the reaction CHOH* → CH* + OH* on Rh(100)
functional: harmonic transition-state theory on RPBE//rev-vdW-DF2
log10 of the forward rate constant in s⁻¹ (200 °C): 6.0
log10 of the forward rate constant in s⁻¹ (300 °C): 7.2
log10 of the forward rate constant in s⁻¹ (400 °C): 8.0
log10 of the backward rate constant in s⁻¹ (300 °C, per site at unit coverages): 0.2

*Mo(CH2CHCHCH2)3 → *Mo(CH2CHCHCH2)2(CH2CHCHCH) + *H on CH2CHCHCH2*-precovered Mo(110), 1.7 CH2CHCHCH2* nm⁻², in-plane cell area 1.75 nm²
functional: harmonic transition-state theory on rev-vdW-DF2
remark: this method missed its lab check on clean surfaces' barriers; may be too fast, as any rise to the separated fragments isn't counted
log10 of the forward rate constant in s⁻¹ (200 °C): 12.3
log10 of the forward rate constant in s⁻¹ (300 °C): 12.5
log10 of the forward rate constant in s⁻¹ (400 °C): 12.6